1. BiKRb<sub>2</sub>F<sub>6</sub> in Fm-3m: r²SCAN D<sub>calc</sub> 4.14 g/cm3, E<sub>coh</sub> 3.79 eV per atom
2. Zr<sub>2</sub>RhSe<sub>6</sub> in P-31m: r²SCAN D<sub>calc</sub> 5.56 g/cm3, energy above the convex hull of competing phases 101 meV per atom, E<sub>coh</sub> 4.68 eV per atom, density of states at the Fermi energy 0.44 per eV per atom
3. chalcopyrite AlGaAs<sub>2</sub> in I-42d: r²SCAN ΔH<sub>f</sub> -0.5 eV per atom
4. PtOs<sub>2</sub>Ta<sub>2</sub>Sc<sub>2</sub> in I4/mmm: GGA-PBEsol intrinsic resistivity at 300 K 16 micro-ohm cm
5. ReMoCl<sub>7</sub> in P1: r²SCAN+U D<sub>calc</sub> 3.78 g/cm3, energy above the convex hull of competing phases 74 meV per atom
6. ReO<sub>2</sub> in Pa-3: GGA-PBE bulk modulus B 269 GPa
7. BiCoO<sub>5</sub>As in P-1: r²SCAN+U mean atomic volume 13 Å3/atom
8. Ta2WB2 in P4/mbm: GGA-PBE ΔH<sub>f</sub> -0.7 eV per atom